{"formula": "YScInN3", "sg": "Imm2", "case": "(010) surface, 4.7 Å film", "xc": "HSE06 hybrid DFT", "CBM depth below vacuum [eV]": 2.0}
{"formula": "trigonal PtPBr", "sg": "P3m1", "case": "two-dimensional crystal, 5L", "xc": "DFT-LDA", "remark": "doubtful", "CBM depth below vacuum [eV]": 4.9}
{"formula": "tetragonal TaGaSr2O6(100) surface", "sg": "I4/m", "case": "8.3 Å thin film", "xc": "HSE03", "CBM depth below vacuum [eV]": 2.4}
{"formula": "MgO", "sg": "Fm-3m", "case": "(001) surface, 17.0 Å film", "xc": "SCAN", "CBM depth below vacuum [eV]": 1.3, "experimental value": "MgO (Fm-3m): electron affinity = 1 eV"}
{"formula": "orthorhombic ordered Zr0.75Ti0.25Se2", "sg": "Pmm2", "case": "two-dimensional crystal, 1L nanosheet", "xc": "r²SCAN+D3(BJ)", "remark": "doubtful", "CBM depth below vacuum [eV]": 5.5}
{"formula": "3C-SiC", "sg": "F-43m", "case": "(110) surface, 6.2 Å film, hydrogen-capped", "xc": "r2SCAN meta-GGA", "CBM depth below vacuum [eV]": 2.5}
{"formula": "orthorhombic ordered AlP0.5As0.5(110) surface", "sg": "Pmn21", "case": "6.8 Å thin film", "xc": "GGA-PBEsol", "CBM depth below vacuum [eV]": 4.0}
{"formula": "orthorhombic Al2GaP3(010) surface", "sg": "Imm2", "case": "5.8 Å thin film", "xc": "DFT-LDA", "CBM depth below vacuum [eV]": 5.1}
{"formula": "orthorhombic Ta2O5(010) surface", "sg": "Cmmm", "case": "19.7 Å thin film", "xc": "LAK", "CBM depth below vacuum [eV]": 4.3, "experimental value": "Ta2O5 (phase not stated): electron affinity = 3.3 eV"}
{"formula": "wurtzite CuCl(11-20) surface", "case": "7.6 Å thin film", "xc": "HSE06+D3(BJ)", "CBM depth below vacuum [eV]": 3.2}
{"formula": "BN", "case": "two-dimensional crystal", "xc": "HSE06 hybrid DFT", "CBM depth below vacuum [eV]": 0.9}
{"formula": "W2Se3Te", "sg": "C2/m", "case": "sheet, 2 layers", "xc": "rev-vdW-DF2", "CBM depth below vacuum [eV]": 3.7}
{"formula": "rhombohedral CuSrBaO2Br(11-20) surface", "sg": "R3m", "case": "6.1 Å thin film", "xc": "GGA-PBE", "CBM depth below vacuum [eV]": 1.8}
{"formula": "trigonal Sn2GeSe6", "sg": "P-31m", "case": "two-dimensional crystal, 2L", "xc": "HSE06@PBE", "CBM depth below vacuum [eV]": 5.3}
{"formula": "fluorite CdF2", "sg": "Fm-3m", "case": "(111) surface, 19.0 Å film", "xc": "PBE0@PBE", "CBM depth below vacuum [eV]": 4.6, "experimental value": "CdF2 (fluorite, Fm-3m): electron affinity = 4 eV (single crystal, photoemission yield)"}
{"formula": "BiSbO4", "sg": "Cmmm", "case": "(010) surface, 14.9 Å film", "xc": "PBE+D4", "CBM depth below vacuum [eV]": 5.0}
{"formula": "BiInSe3", "sg": "R3m", "case": "sheet, 2 layers", "xc": "PBE+D3(BJ)", "remark": "doubtful", "CBM depth below vacuum [eV]": 4.5}
{"formula": "beta-NaFeO2-type MgSiN2(100) surface", "case": "10.6 Å thin film", "xc": "GGA-PBEsol", "CBM depth below vacuum [eV]": 2.6}
{"formula": "InP(110) surface", "case": "6.3 Å thin film", "xc": "GGA-PBE", "CBM depth below vacuum [eV]": 4.5, "experimental value": "electron affinity = 4.38 eV (single crystal, (110) face, photoelectric threshold minus gap)"}
{"formula": "orthorhombic SnO", "sg": "Pmn21", "case": "two-dimensional crystal, 4L", "xc": "PBE+D3(BJ)", "CBM depth below vacuum [eV]": 3.4, "experimental value": "SnO (P4/nmm): electron affinity = 3.8 eV (printed film about 4 nm thick, UPS)"}
{"formula": "orthorhombic Al2GaAs3(010) surface", "sg": "Imm2", "case": "6.1 Å thin film", "xc": "r2SCAN meta-GGA", "CBM depth below vacuum [eV]": 4.8}
{"formula": "rhombohedral InBNP(11-20) surface", "sg": "R3m", "case": "5.1 Å thin film", "xc": "HSE06 hybrid DFT", "CBM depth below vacuum [eV]": 4.7}
{"formula": "monoclinic BiSbTe3", "sg": "C2/m", "case": "two-dimensional crystal, 2L", "xc": "PBE+D3(BJ)", "CBM depth below vacuum [eV]": 4.4}
{"formula": "rhombohedral ordered InSe0.5S0.5", "sg": "R3m", "case": "two-dimensional crystal, 4L", "xc": "PBE+D3(BJ)", "remark": "doubtful", "CBM depth below vacuum [eV]": 5.2}